1. LaMg2Bi2 (space group P-3m1): optB86b-vdW ρ 6.55 g/cc, formation energy with respect to competing phases 32 meV/atom, DOS at EF 0.54 per eV per atom
2. Sr2ZnAl (space group R3m): r2SCAN+rVV10 ρ 3.16 g/cc, formation energy with respect to competing phases 18 meV/atom, cohesive energy Ec 2.53 eV per atom, DOS at EF 0.83 per eV per atom
3. Fe4Al3Si (space group P4/mmm): DFT (r2SCAN) ρ 5.82 g/cc, formation energy with respect to competing phases 30 meV/atom, cohesive energy Ec 4.49 eV per atom, DOS at EF 0.38 per eV per atom
4. CaIn2P2 (space group P63/mmc): DFT (r2SCAN) ρ 4.44 g/cc, formation energy with respect to competing phases -69 meV/atom, cohesive energy Ec 3.51 eV per atom